First-principles data

Q: What does r²SCAN+rVV10 give for Nb2CS2 [R-3m]?
A: The rms displacement along one axis at 298 K (Nb) is 0.069 Å, the rms displacement along one axis at 298 K (C) is 0.072 Å and the rms displacement along one axis at 298 K (S) is 0.074 Å.

Q: What does r2SCAN give for OI-HfO₂?
A: The rms displacement along one axis at 298 K (Hf) is 0.051 Å and the rms displacement along one axis at 298 K (O) is 0.066 Å.

Task: estimate the r2SCAN result for kesterite Cu₂ZnSnSe₄ [I4̄].
Answer: rms displacement along one axis at 298 K (Cu) 0.132 Å, rms displacement along one axis at 298 K (Zn) 0.117 Å, rms displacement along one axis at 298 K (Sn) 0.098 Å and rms displacement along one axis at 298 K (Se) 0.101 Å

Q: What does r2SCAN give for YNiP [P6₃/mmc]?
A: The rms displacement along one axis at 298 K (Y) is 0.073 Å, the rms displacement along one axis at 298 K (Ni) is 0.075 Å and the rms displacement along one axis at 298 K (P) is 0.071 Å.

Q: What does r2SCAN give for YS₂ [P2₁/c]?
A: The rms displacement along one axis at 298 K (Y) is 0.084 Å and the rms displacement along one axis at 298 K (S) is 0.086 Å.

Q: What does r2SCAN give for RbSm₂CuS₄ [Cmcm]?
A: The rms displacement along one axis at 298 K (Rb) is 0.123 Å, the rms displacement along one axis at 298 K (Sm) is 0.086 Å, the rms displacement along one axis at 298 K (Cu) is 0.115 Å and the rms displacement along one axis at 298 K (S) is 0.093 Å.

Q: What does r2SCAN give for LiHoP₄O₁₂ [C2/c]?
A: The rms displacement along one axis at 298 K (Li) is 0.114 Å, the rms displacement along one axis at 298 K (Ho) is 0.074 Å, the rms displacement along one axis at 298 K (P) is 0.074 Å and the rms displacement along one axis at 298 K (O) is 0.098 Å.

Q: What does r²SCAN+rVV10 give for V₂Se₉ [C2/c]?
A: The rms displacement along one axis at 298 K (V) is 0.114 Å and the rms displacement along one axis at 298 K (Se) is 0.138 Å.

Q: What does r²SCAN+U give for Sr₆FeIr₂O₁₂ [C2/m]?
A: The rms displacement along one axis at 298 K (Sr) is 0.082 Å, the rms displacement along one axis at 298 K (Fe) is 0.064 Å, the rms displacement along one axis at 298 K (Ir) is 0.052 Å and the rms displacement along one axis at 298 K (O) is 0.095 Å.

Task: estimate the r2SCAN result for BiAlRhO₆ [P3̄1c].
Answer: rms displacement along one axis at 298 K (Bi) 0.057 Å, rms displacement along one axis at 298 K (Al) 0.064 Å, rms displacement along one axis at 298 K (Rh) 0.051 Å and rms displacement along one axis at 298 K (O) 0.074 Å

Q: What does r2SCAN give for B2 FeCo?
A: The rms displacement along one axis at 298 K (Fe) is 0.057 Å and the rms displacement along one axis at 298 K (Co) is 0.056 Å.

Task: estimate the r2SCAN result for Ba₂PrRuO₆ [C2/m].
Answer: rms displacement along one axis at 298 K (Ba) 0.097 Å, rms displacement along one axis at 298 K (Pr) 0.067 Å, rms displacement along one axis at 298 K (Ru) 0.057 Å and rms displacement along one axis at 298 K (O) 0.111 Å

Q: What does r²SCAN+U give for U₂(C₂O₄)F₆·2H₂O [C2/c]?
A: The rms displacement along one axis at 298 K (U) is 0.075 Å, the rms displacement along one axis at 298 K (H) is 0.181 Å, the rms displacement along one axis at 298 K (C) is 0.097 Å, the rms displacement along one axis at 298 K (O) is 0.118 Å and the rms displacement along one axis at 298 K (F) is 0.111 Å.

Task: estimate the r2SCAN result for LaSiF7 [P21/c].
Answer: rms displacement along one axis at 298 K (La) 0.084 Å, rms displacement along one axis at 298 K (Si) 0.080 Å and rms displacement along one axis at 298 K (F) 0.124 Å

Task: estimate the r2SCAN result for cubic GaN.
Answer: rms displacement along one axis at 298 K (Ga) 0.058 Å and rms displacement along one axis at 298 K (N) 0.062 Å

Q: What does r2SCAN give for La₃WO₆(BO₃) [P6₃]?
A: The rms displacement along one axis at 298 K (La) is 0.077 Å, the rms displacement along one axis at 298 K (W) is 0.065 Å, the rms displacement along one axis at 298 K (B) is 0.081 Å and the rms displacement along one axis at 298 K (O) is 0.103 Å.

Q: What does r2SCAN give for pyrochlore Tb₂Ti₂O₇?
A: The rms displacement along one axis at 298 K (Tb) is 0.113 Å, the rms displacement along one axis at 298 K (Ti) is 0.106 Å and the rms displacement along one axis at 298 K (O) is 0.076 Å.

Q: What does r²SCAN+rVV10 give for Lu(OH)2Cl [P21/m]?
A: The rms displacement along one axis at 298 K (Lu) is 0.076 Å, the rms displacement along one axis at 298 K (O) is 0.085 Å, the rms displacement along one axis at 298 K (H) is 0.157 Å and the rms displacement along one axis at 298 K (Cl) is 0.102 Å.

Q: What does r2SCAN give for BaCrSe₂F [P2₁/m]?
A: The rms displacement along one axis at 298 K (Ba) is 0.113 Å, the rms displacement along one axis at 298 K (Cr) is 0.085 Å, the rms displacement along one axis at 298 K (Se) is 0.097 Å and the rms displacement along one axis at 298 K (F) is 0.128 Å.

Q: What does r2SCAN give for HfAuGa [F-43m]?
A: The rms displacement along one axis at 298 K (Hf) is 0.068 Å, the rms displacement along one axis at 298 K (Au) is 0.070 Å and the rms displacement along one axis at 298 K (Ga) is 0.077 Å.

Q: What does r2SCAN give for NaLiBeF₄ [Pnma]?
A: The rms displacement along one axis at 298 K (Na) is 0.114 Å, the rms displacement along one axis at 298 K (Li) is 0.143 Å, the rms displacement along one axis at 298 K (Be) is 0.102 Å and the rms displacement along one axis at 298 K (F) is 0.115 Å.

Q: What does r2SCAN give for Mg3ZnO4 [P-43m]?
A: The rms displacement along one axis at 298 K (Mg) is 0.077 Å, the rms displacement along one axis at 298 K (Zn) is 0.080 Å and the rms displacement along one axis at 298 K (O) is 0.079 Å.

Task: estimate the r2SCAN result for monoclinic Cu₂SiS₃.
Answer: rms displacement along one axis at 298 K (Cu) 0.119 Å, rms displacement along one axis at 298 K (Si) 0.082 Å and rms displacement along one axis at 298 K (S) 0.088 Å

Task: estimate the r²SCAN+rVV10 result for Ba₆Zn₆ZrS₁₄ [I4/mcm].
Answer: rms displacement along one axis at 298 K (Ba) 0.109 Å, rms displacement along one axis at 298 K (Zn) 0.104 Å, rms displacement along one axis at 298 K (Zr) 0.089 Å and rms displacement along one axis at 298 K (S) 0.106 Å

Q: What does r²SCAN+rVV10 give for Ba3ThSe7 [Imm2]?
A: The rms displacement along one axis at 298 K (Ba) is 0.110 Å, the rms displacement along one axis at 298 K (Th) is 0.085 Å and the rms displacement along one axis at 298 K (Se) is 0.113 Å.

Q: What does r2SCAN give for YbGa [Pm3̄m]?
A: The rms displacement along one axis at 298 K (Yb) is 0.105 Å and the rms displacement along one axis at 298 K (Ga) is 0.114 Å.

Q: What does r2SCAN give for SrNi₂P₄ [Fddd]?
A: The rms displacement along one axis at 298 K (Sr) is 0.103 Å, the rms displacement along one axis at 298 K (Ni) is 0.079 Å and the rms displacement along one axis at 298 K (P) is 0.075 Å.

Q: What does r²SCAN+U give for Ba₃CrZr₂O₉ [C2/m]?
A: The rms displacement along one axis at 298 K (Ba) is 0.075 Å, the rms displacement along one axis at 298 K (Cr) is 0.058 Å, the rms displacement along one axis at 298 K (Zr) is 0.055 Å and the rms displacement along one axis at 298 K (O) is 0.082 Å.

Q: What does r2SCAN give for Sr₄Cu₂Fe₃O₈Se₂ [I4/mmm]?
A: The rms displacement along one axis at 298 K (Sr) is 0.088 Å, the rms displacement along one axis at 298 K (Cu) is 0.121 Å, the rms displacement along one axis at 298 K (Fe) is 0.069 Å, the rms displacement along one axis at 298 K (O) is 0.099 Å and the rms displacement along one axis at 298 K (Se) is 0.094 Å.

Q: What does r2SCAN give for Mg₆MnSe₈ [Fm3̄m]?
A: The rms displacement along one axis at 298 K (Mg) is 0.106 Å, the rms displacement along one axis at 298 K (Mn) is 0.085 Å and the rms displacement along one axis at 298 K (Se) is 0.090 Å.

Task: estimate the r²SCAN+rVV10 result for Ca4Bi2O [I4/mmm].
Answer: rms displacement along one axis at 298 K (Ca) 0.108 Å, rms displacement along one axis at 298 K (Bi) 0.096 Å and rms displacement along one axis at 298 K (O) 0.168 Å

Task: estimate the r2SCAN result for InB₅O₈(OH)₂ [C2].
Answer: rms displacement along one axis at 298 K (In) 0.060 Å, rms displacement along one axis at 298 K (H) 0.132 Å, rms displacement along one axis at 298 K (B) 0.061 Å and rms displacement along one axis at 298 K (O) 0.067 Å